Within r²SCAN, monoclinic Ba4Ag2Au (C2/m) is found to have a mean Bader charge (Ba) of 0.95 e, a mean Bader charge (Ag) of -1.10 e and a mean Bader charge (Au) of -1.60 e. Within r²SCAN, RhSbS (Pca21) is found to have a mean Bader charge (Rh) of -0.08 e, a mean Bader charge (Sb) of 0.72 e and a mean Bader charge (S) of -0.64 e. Within r²SCAN, monoclinic InIrSe3 (C2/m) is found to have a mean Bader charge (In) of 1.00 e, a mean Bader charge (Ir) of 0.28 e and a mean Bader charge (Se) of -0.43 e. Within r²SCAN+U, cubic KLi3Mn4F12 (Im-3) is found to have a mean Bader charge (K) of 0.88 e, a mean Bader charge (Li) of 0.93 e, a mean Bader charge (Mn) of 1.64 e and a mean Bader charge (F) of -0.85 e. half-Heusler ZrCoBi was studied in r²SCAN, where its mean Bader charge (Zr) equals 1.46 e, its mean Bader charge (Co) equals -0.91 e and its mean Bader charge (Bi) equals -0.55 e. orthorhombic Mg6Ga5Ge (Cmmm) was studied in r²SCAN, where its mean Bader charge (Mg) equals 1.53 e, its mean Bader charge (Ga) equals -1.48 e and its mean Bader charge (Ge) equals -1.78 e. BaMgRhGa2 (P4/mmm) was studied in r²SCAN, where its mean Bader charge (Ba) equals 1.01 e, its mean Bader charge (Mg) equals 1.32 e, its mean Bader charge (Rh) equals -2.06 e and its mean Bader charge (Ga) equals -0.14 e. CsPt2B2 (C2/m) was studied in r²SCAN, where its mean Bader charge (Cs) equals 0.78 e, its mean Bader charge (Pt) equals -0.51 e and its mean Bader charge (B) equals 0.12 e. Within r²SCAN, orthorhombic CuAu5Zn6 (Immm) is found to have a mean Bader charge (Cu) of -0.01 e, a mean Bader charge (Au) of -0.67 e and a mean Bader charge (Zn) of 0.56 e. monoclinic TlPt(SO4)2 (C2/m) was studied in r²SCAN, where its mean Bader charge (Tl) equals 0.90 e, its mean Bader charge (Pt) equals 1.54 e, its mean Bader charge (S) equals 4.03 e and its mean Bader charge (O) equals -1.31 e. CoMnAlO4 (P4122) was studied in r²SCAN+U, where its mean Bader charge (Co) equals 1.38 e, its mean Bader charge (Mn) equals 1.82 e, its mean Bader charge (Al) equals 2.58 e and its mean Bader charge (O) equals -1.44 e. monoclinic Tl2AgPbBr6 (P2_1/c) was studied in r²SCAN+rVV10, where its mean Bader charge (Tl) equals 0.71 e, its mean Bader charge (Ag) equals 0.62 e, its mean Bader charge (Pb) equals 1.22 e and its mean Bader charge (Br) equals -0.54 e.